DFT results

* chain-C6 adsorbed on Ru(0001), chain-C6: a chain of bare carbon atoms: rev-vdW-DF2 (remark: this method missed its lab check) formation energy (against CH4(g) and H2(g)) 9.03 eV
* aqueous [VF6]³⁻, octahedral, triplet: B3LYP-D4/C-PCM with no outer waters highest harmonic wavenumber 463 cm-1
* monoclinic ZrO$_2$, space group P21/c, with Ge substituted on 6.25% of the cation sublattice, on a (111) polar-phase template at +3% epitaxial strain, in its own energetically favored orientation, one Zr$_{30}$Ge$_2$O$_{64}$ quasirandom configuration: PBEsol (remark: not checked against measurements) calculated band gap (counting any defect levels) 3.35 eV
* amorphous InGaZnO$_4$ with a low mass density of 5.53 g cm⁻³, O atom (bonded to 1 In, 1 Ga and 1 Zn; 2.76 Å from the defect) at an O vacancy holding one H (charge -1; as H on metal; the missing O was bonded to 3 In and 1 Ga; nearest metals Ga at 1.9 Å, In at 2.6 Å, In at 2.7 Å, In at 3.1 Å and Ga at 3.2 Å): r2SCAN (remark: such values missed their lab check; a learned potential made the glass; metals trap two of the electrons, and in HSE06 such forms are almost never as stable as charge +1; includes a lasting rearrangement of the glass) quadrupole coupling C_Q of ¹⁷O 4.44 MHz, field-gradient asymmetry η 0.62
* monoclinic HfO$_2$, Mg incorporated on the Hf sublattice (Mg$_{Hf}$), q = -2, defect density 1×10²⁰ cm⁻³, without phonon-carrier scattering, orientational average: HSE06 (partly with r2SCAN force constants) + T-matrix and Boltzmann transport (remark: the same calculation in r2SCAN missed its lab check on dopants that give free carriers; the defect's scattering is probably a little low; the host's anharmonic force constants fit less well than usual) lattice thermal conductivity at 300 K (with only the defect's force-constant change) 10.0 W/(m K)
* (101)-oriented alpha-cristobalite SiO$_2$ with 4.9 Q3 Si-OH surface sites per nm², band of the bend of CH bonded to two C and Hf (the 6th highest in wavenumber of 6 such; 3 modes per cell) at the reacting site after the step O-H* + HfCp(NMe2)3 → O-Hf(C5H5)(NMe2)2* + HNMe2, computational cell 1.6 nm² in area: rev-vdW-DF2 (remark: not checked against measurements; the product may have lower forms) infrared intensity (per cell, field normal to the surface) 40 km/mol
* gallium zinc oxide (amorphous, 5 Ga per 1 Zn), O atom (bonded to 3 Ga; 3.16 Å from the defect) at an O vacancy (charge 0; the missing O was bonded to 2 Ga and 2 Zn; nearest metals Ga at 1.5 Å, Ga at 1.7 Å, Zn at 2.5 Å, Zn at 2.6 Å and Ga at 3.3 Å): LAK on r2SCAN geometries (remark: such values missed their lab check; a learned potential made the glass) quadrupole coupling C_Q of ¹⁷O 5.02 MHz
* otherwise H-covered Si(001)-(2×1) with SB steps (rebonded), reaction Si2H6(g) → SiH3* + SiH3* (dissociative adsorption; SiH3 goes to the Si atom and SiH3 to the Ge atom) at two neighbouring rebonded atoms at a step's foot (bare Si and bare Ge), slab model with a 4.73 nm² lateral cell: transition-state theory on HSE06-D3(BJ)//r2SCAN+rVV10 (remark: r2SCAN+rVV10 missed its lab check on barriers) log10 of the rate constant of crossing the barrier in s⁻¹ (from the adsorbed state, 800 °C) 10.5, log10 of the rate constant of crossing the barrier in s⁻¹ (from the adsorbed state, 1000 °C) 10.8
* rutile SnO$_2$, Ga interstitial (Ga$_{i}$), minimum-energy geometry along the jump path: PBEsol (remark: not checked against measurements) lowest principal value of the elastic dipole (positive if it expands the crystal) (charge +3, Fermi level at the valence band top) 6.3 eV, middle principal value of the elastic dipole (positive if it expands the crystal) (charge +3, Fermi level at the valence band top) 9.0 eV, highest principal value of the elastic dipole (positive if it expands the crystal) (charge +3, Fermi level at the valence band top) 16.5 eV
* orthorhombic Si$_2$N$_2$O in Cmc2$_1$, missing N atom (v$_{N}$), energetically preferred configuration in each charge state: HSE06 (remark: the same atoms are lower as another defect; the supercell may bias an open shell's anisotropy; it may have changed its form; not checked against measurements) change in formation energy at -2% biaxial strain in the (001) plane (charge 0) -407 meV
* Cu2 cluster on Co(0001), most stable cluster geometry obtained, surface reaction not included: r2SCAN+rVV10 (remark: this method missed its lab check) binding energy per atom against isolated adatoms (positive if bound) 0.11 eV, energy to detach one atom as an isolated adatom 0.22 eV, energy per atom relative to the bulk metal 0.65 eV, binding energy per atom against free atoms (positive if bound) 3.49 eV
* Ge in Fd$\bar{3}$m, ordered substitutional alloy with Sn occupying 1/2 of the Ge sites, cell formula GeSn, SG F$\bar{4}$3m, charge 0, shear plane (111), shear direction [11$\bar{2}$], other σ$_{ij}$ = 0: RPBE true shear stress (at 21% shear strain) 3.22 GPa, true shear stress (at 24.5% shear strain) 3.22 GPa, true shear stress (at 28% shear strain) 3.19 GPa, true shear stress (at 31.5% shear strain) 3.12 GPa
* Ta,N-codoped monoclinic Hf$_{0.5}$Zr$_{0.5}$O$_2$ (P21/c) with Ta on 3.12% of cation sites and N on 1.56% of anion sites, fully relaxed, single Zr$_{16}$Hf$_{15}$TaO$_{63}$N SQS: r2SCAN (remark: not checked against measurements) mean optical permittivity 4.78
* alpha-quartz GeO$_2$ in P3$_1$21, Zn incorporated on the Ge sublattice (Zn$_{Ge}$): DD-RSH-CAM (remark: this charge state isn't settled) distance from the Zn atom to its nearest neighbour, O (charge -1) 1.86 Å, displacement of the Zn atom from the lattice site (charge -1) 0.35 Å, distance from the Zn atom to its nearest neighbour, O (charge -2) 1.91 Å, displacement of the Zn atom from the lattice site (charge -2) 0.14 Å
* second activated complex formed as water breaks the Ga–As bond of Ga(OH)$_2$(H$_2$O)-AsH$_2$ (a cluster mimicking GaAs) in an aqueous medium, 4 further explicit waters, in pure water, hydrolysis; at this point: Ga-As breaks: ωB97M-V/SMD//B3LYP-D4 Ga-As Wiberg bond order (bond to the leaving group) 0.25, intrinsic atomic orbital charge on the central Ga 1.28 e, intrinsic atomic orbital charge on the leaving As 0.21 e
* one Cs atom on free-standing monolayer h-BN with a single N vacancy: rev-vdW-DF2 on r2SCAN+rVV10 geometries (remark: not checked against measurements; assumes that the spin changes freely) barrier to pass through the sheet from where it lands (from above) 10.08 eV, barrier to pass through the sheet from where it lands (from below) 10.08 eV